According to DFT-HSE06, half-Heusler PtTiGe (+1.5% strain along [110], no Poisson relaxation) has a calculated lowest direct bandgap of 2.458 eV.
According to DFT-HSE06, Ca$_2$Sb$_2$O$_7$ (space group C2/m, monoclinic) has a calculated lowest direct bandgap of 4.613 eV.